Computed values

PtTiSe₄ (P3̄m1, no. 164), neutral selenium-site vacancy (next to 3 Pt), 24-atom cell, from the pure elements
functional: PET-OMat-S (machine-learned potential)
remark: doubtful: it includes the strain energy of another functional's geometry
defect formation energy: 1.53 eV

NbWSi4 (Cmmm)
functional: DFT (PBEsol)
lowest Γ-point phonon frequency excluding acoustic modes (imaginary reported as negative): 164.6 1/cm

Ga₄GeS₈ (C2/m, no. 12), (110) facet, 7.0 Å film
functional: DFT (PBEsol)
remark: doubtful: the cells may differ in a second way, such as a distortion that only some of them made, so their differences needn't come from the stated change
E_vac − E_CBM: 4.51 eV

InTaPI (P3m1, no. 156), ultrathin sheet, 2 layers
functional: DFT (LDA)
remark: doubtful
work function Φ: 3.40 eV

CdSiCTe (R3m, no. 160)
functional: DFT (LDA)
average DOS within approximately ±0.4 eV of the Fermi level: 0.190 states/eV per atom

K₃RbSe₂Br₁₂ (P4̄m2, no. 115)
functional: PBEsol+D3(BJ)
electron effective mass: 0.39 m₀

Sr₅SbP₂O₁₂ (P2/m, no. 10)
functional: DFT (PBE)
atomic volume: 12.8 Å³ per atom

Al₄Y₃LaO₁₂ (Im3̄m, no. 229)
functional: DFT (PBE)
mass density: 5.587 g/cm³
average distance from each atom to its closest neighbor: 2.024 angstrom
unit-cell parameter a: 7.485 angstrom
average bond length from La to its 12 closest atoms: 2.672 angstrom
average bond length from Y to its 12 closest atoms: 2.638 angstrom